Computed values

Compound; Symmetry; System; Theory; Result
gallium lead silicide Ga4PbSi; R3m; uniaxial [0001] strain of +2%, laterally clamped; DFT-PBEsol; "average distance from each atom to its closest neighbor 2.694 angstrom; shortest Si–neighbor distance in the first coordination shell 2.571 angstrom; longest Si bond length in the first coordination shell 2.694 angstrom"
AuZnAl; F-43m; on the lattice of PtZnAl; DFT-PBEsol; "average distance from each atom to its closest neighbor 2.547 angstrom; ⟨dNN⟩ (Au site, 8-fold coordination) 2.547 angstrom"
titanium tantalum niobium nitride TiTa2Nb3N6; Cm; +6.75% [001]/[010] shear strain; DFT-PBEsol; "average distance from each atom to its closest neighbor 2.118 angstrom; shortest Ta–neighbor distance in the first coordination shell 2.079 angstrom; longest Ta bond length in the first coordination shell 2.255 angstrom"
calcium nitride Ca2N; R-3m; using the Sr2N cell parameters; DFT-PBEsol; "average distance from each atom to its closest neighbor 2.506 angstrom; ⟨dNN⟩ (Ca site, 3-fold coordination) 2.506 angstrom"
SnPt2Te6; -; sheet; DFT-r2SCAN; "average distance from each atom to its closest neighbor 2.719 angstrom; vertical height h between the lowest and highest atoms 3.299 angstrom; unit-cell edge length a 4.027 angstrom; b-axis lattice constant 20.83 angstrom; ⟨dNN⟩ (Te site, 3-fold coordination) 2.774 angstrom"
titanium arsenide TiAs; P63/mmc; +4.5% [1-100]/[11-20] shear strain; DFT-PBEsol; "average distance from each atom to its closest neighbor 2.523 angstrom; shortest As–neighbor distance in the first coordination shell 2.496 angstrom; longest As bond length in the first coordination shell 2.631 angstrom"
tungsten manganese cobalt phosphide WMn3Co4P4; Pm; +2.25% (100) biaxial strain, out-of-plane dimension fixed; DFT-PBE; "average distance from each atom to its closest neighbor 2.311 angstrom; shortest Co–neighbor distance in the first coordination shell 2.203 angstrom; longest Co bond length in the first coordination shell 2.779 angstrom"
Co-Ni-Cu compound CoNi2Cu; C2/m; +2% (001) biaxial strain, out-of-plane dimension fixed; DFT-PBEsol; "average distance from each atom to its closest neighbor 2.474 angstrom; shortest Ni–neighbor distance in the first coordination shell 2.459 angstrom; longest Ni bond length in the first coordination shell 2.527 angstrom"
zinc blende Sn0.5Ge0.5; -; +0.75% [110]/[001] shear strain; DFT-PBE; "average distance from each atom to its closest neighbor 2.684 angstrom; shortest Ge–neighbor distance in the first coordination shell 2.684 angstrom; longest Ge bond length in the first coordination shell 2.690 angstrom"
potassium selenide K2Se; Fm-3m; using the K2Te cell parameters; DFT-r2SCAN; "average distance from each atom to its closest neighbor 3.544 angstrom; ⟨dNN⟩ (Se site, 8-fold coordination) 3.544 angstrom"
Cu3AsS4; Pmn21; +1.5% (001) biaxial strain, out-of-plane dimension fixed; DFT-PBEsol; "average distance from each atom to its closest neighbor 2.269 angstrom; shortest Cu–neighbor distance in the first coordination shell 2.265 angstrom; longest Cu bond length in the first coordination shell 2.305 angstrom"
molybdenum selenide MoSe2; -; 2D sheet, uniaxial strain εyy = -1.2%, y in-plane and ⊥ shortest lattice vector; DFT-PBE; "average distance from each atom to its closest neighbor 2.534 angstrom; vertical height h between the lowest and highest atoms 3.350 angstrom; shortest Se–neighbor distance in the first coordination shell 2.534 angstrom; longest Se bond length in the first coordination shell 2.543 angstrom; lateral strain ε_lat (in-plane) 0.295 %"